1. Mg2CdTeSe2 (space group #36): DFT-r2SCAN density 4.24 g/cm³, energy above competing phases 47 meV/atom, cohesive energy 3.10 eV/atom
2. calcite-type GaBO3 (space group R-3c): DFT-PBEsol density 4.96 g/cm³, energy above competing phases -6 meV/atom
3. CoGaAl (space group #62): r2SCAN, from the Fermi surface mean plasma frequency 3.63 eV
4. Mn6ZnGaN2 (space group #123), (201) slab: DFT-r2SCAN surface energy 1.43 J/m2
5. Mg7ZnSb8F40 (space group P1), (210) surface: DFT-r2SCAN surface energy 0.35 J/m2
6. Li2BaTe2 (space group #62): DFT-r2SCAN energy of formation -1.54 eV/atom
7. hcp cobalt metal, interstitial He (He_i): DFT-r2SCAN binding energy of one added He atom -4.40 eV, volume that one added He atom takes up 11.8 Å³, change of the cell's net moment with one He atom added 2.19 μB
8. AcNiSn (space group P21/c): DFT-r2SCAN bulk modulus 62 GPa
9. WAlSi (space group #153), (2-1-11) slab: DFT (LDA) work function 4.74 eV
10. Ba3BiO (space group #221), (211) slab: r2SCAN+rVV10 work function 2.39 eV
11. Sr2HgSe3 (space group #9): r2SCAN+rVV10 calculated band gap 1.24 eV
12. Ta4NbOs3 (space group Pmmm), (010) surface, slab: large: RPBE adsorption energy of H by RPBE -0.873 eV
13. K2Zn5As4 (space group Cmcm): r2SCAN+rVV10 density 5.04 g/cm³, energy above competing phases -3 meV/atom, cohesive energy 2.49 eV/atom
14. ThCr2Si2-type LaCo2Si2, double counting: fixed, kelvin: 600: r2SCAN+DMFT at 600 K with a fixed double counting, paramagnetic paramagnet's gap by DMFT 0.0 eV
15. LaGe2 (space group Cmcm): DFT-r2SCAN density 6.30 g/cm³, cohesive energy 4.54 eV/atom, states at Fermi level 0.497 per eV per atom; vs lab value: LaGe2 (α-ThSi2 type, I41/amd): density 7.059 g/cm³ (pycnometric)
16. Hf2ZrC3 (space group P-3m1), (10-12) surface: DFT-r2SCAN (remark: on (10−12), O next to Hf, H to C and Hf) barrier to splitting adsorbed H2O in r2SCAN 0.29 eV, transition-state energy for splitting H2O in r2SCAN -0.416 eV
17. Ag2CdSnTe3S (space group #8), (001) slab: r2SCAN+rVV10 (remark: may be polar) surface energy 0.73 J/m2
18. Ho2PoS2 (space group #71): r2SCAN+rVV10 density 6.66 g/cm³, energy above competing phases 20 meV/atom
19. Zr4FeZn3 (space group #123): DFT-r2SCAN volume 17.9 Å³/atom
20. ordered ThSb0.5P0.5 (space group #166): DFT-r2SCAN calculated band gap 0.00 eV
21. SrSnS3 (space group #62), (001) slab: DFT-r2SCAN ionization energy 6.64 eV
22. Ca16PtSi7O32 (space group #1): DFT-r2SCAN energy of formation -3.13 eV/atom
23. Cu2GeSe2S (space group #36): an optimally tuned hybrid with spin-orbit coupling calculated band gap 1.27 eV
24. tetrapalladium sulfide (Pd4S) (space group #114), (112) slab: the study of adsorption in HSE06+D4 (starting from r2SCAN's structures) adsorption energy of H by HSE06+D4 -0.77 eV